2H-tungsten(IV) telluride (P6$_{3}$/mmc), $\mathrm{I_{Te}}$, 1 in every 16 substituted by r²SCAN+rVV10 -> energy of substitution 1.05 eV